DFT results

We ran r2SCAN on KTi3N4 [P3m1] and found that its G is 91 GPa and its tensile modulus is 234 GPa.
We ran r2SCAN on monoclinic Rh$_{2}$Ir$_{2}$Si$_{3}$As [Pc, no. 7] and found that its G is 98 GPa and its tensile modulus is 253 GPa.
When monoclinic WNiB [C2/m, no. 12] is calculated with r2SCAN, the G is 180 GPa and the tensile modulus is 456 GPa.
We ran r2SCAN on monoclinic Cr$_{2}$Zr$_{2}$SiO$_{12}$ [C2/c, no. 15] and found that its G is 23 GPa and its tensile modulus is 59 GPa.
When Ba2Fe2As4O11 [I4/mcm] is calculated with r²SCAN+U, the G is 35 GPa and the tensile modulus is 88 GPa.
We ran r2SCAN on SrMg3Hf4O12 [R3] and found that its G is 90 GPa and its tensile modulus is 230 GPa.
When Sc2Hf3Co3Cu2Sn2Sb3 [R3m] is calculated with r2SCAN, the G is 80 GPa and the tensile modulus is 197 GPa.
We ran r2SCAN on Ga2Al7 [P4/mmm] and found that its G is 29 GPa and its tensile modulus is 79 GPa.
We ran r2SCAN on tetragonal ZnPtO$_{2}$ [P4$_{2}$/mmc, no. 131] and found that its G is 35 GPa and its tensile modulus is 98 GPa.
We ran r2SCAN on monoclinic NiTi$_{8}$O$_{18}$ [C2/m, no. 12] and found that its G is 67 GPa and its tensile modulus is 179 GPa.
When tetragonal Lu$_{2}$TiTa$_{2}$Si$_{4}$ [P4$_{1}$2$_{1}$2, no. 92] is calculated with r2SCAN, the G is 104 GPa and the tensile modulus is 253 GPa.
We ran r2SCAN on tetragonal Ga$_{2}$PBr$_{3}$ [I-42d, no. 122] and found that its G is 13 GPa and its tensile modulus is 33 GPa.
We ran r2SCAN on triclinic AuSc$_{15}$O$_{16}$(SeO$_{3}$)$_{8}$ [P1, no. 1] and found that its G is 50 GPa and its tensile modulus is 128 GPa.
We ran r2SCAN on monoclinic Ag$_{23}$Hg(AsO$_{4}$)$_{7}$(SO$_{4}$) [C2, no. 5] and found that its G is 9 GPa and its tensile modulus is 27 GPa.
We ran r²SCAN+rVV10 on monoclinic scandium(III) sulfide [P2$_{1}$/m, no. 11] and found that its G is 42 GPa and its tensile modulus is 104 GPa.
We ran r²SCAN+rVV10 on InGaS2 [Cmc21] and found that its G is 19 GPa and its tensile modulus is 49 GPa.
When orthorhombic BC$_{2}$N [Pmm2, no. 25] is calculated with r²SCAN+rVV10, the G is 462 GPa and the tensile modulus is 1011 GPa. When BC2N (cubic (c-BC2N)) is measured, the shear modulus is 238 GPa (polycrystal, nanostructure, nanocrystalline, Brillouin scattering).
When orthorhombic Ru$_{4}$Si$_{3}$ [Pnma, no. 62] is calculated with r2SCAN, the G is 115 GPa and the tensile modulus is 300 GPa.
We ran r²SCAN+rVV10 on tetragonal LiMg$_{7}$Te$_{7}$Cl [P-4, no. 81] and found that its G is 11 GPa and its tensile modulus is 28 GPa.
When rhombohedral Mg$_{2}$Zn(CN$_{2}$)$_{3}$ [R-3c, no. 167] is calculated with r2SCAN, the G is 29 GPa and the tensile modulus is 81 GPa.
We ran r2SCAN on Co2FeSi [Fm-3m] and found that its G is 124 GPa and its tensile modulus is 315 GPa.
We ran r2SCAN on BeZn2Si3As6 [Fdd2] and found that its G is 53 GPa and its tensile modulus is 130 GPa.
When tetragonal Pt$_{6}$SnBi [P4mm, no. 99] is calculated with r2SCAN, the G is 40 GPa and the tensile modulus is 111 GPa.
When monoclinic Ru$_{15}$Zn$_{2}$Al [C2/m, no. 12] is calculated with r2SCAN, the G is 159 GPa and the tensile modulus is 399 GPa.
We ran r2SCAN on LaPt3Au2 [R3m] and found that its G is 55 GPa and its tensile modulus is 149 GPa.
We ran r2SCAN on Cr$_{2}$GaN MAX phase and found that its G is 111 GPa and its tensile modulus is 268 GPa.
We ran r2SCAN on monoclinic Na$_{2}$Si$_{6}$O$_{13}$ [P2$_{1}$/c, no. 14] and found that its G is 34 GPa and its tensile modulus is 82 GPa.
We ran r²SCAN+U on orthorhombic CuAl$_{2}$BO$_{6}$ [Pnma, no. 62] and found that its G is 132 GPa and its tensile modulus is 327 GPa.
When rhombohedral GaAlS$_{3}$ [R3m, no. 160] is calculated with r²SCAN+rVV10, the G is 28 GPa and the tensile modulus is 71 GPa.
When trigonal LiBi$_{4}$S$_{7}$ [P-3m1, no. 164] is calculated with r²SCAN+rVV10, the G is 16.7 GPa and the tensile modulus is 43.3 GPa.
When orthorhombic SrCa$_{2}$O$_{3}$ [Immm, no. 71] is calculated with r2SCAN, the G is 72 GPa and the tensile modulus is 176 GPa.
When orthorhombic GaSiAs [Cmc2$_{1}$, no. 36] is calculated with r²SCAN+rVV10, the G is 53 GPa and the tensile modulus is 130 GPa.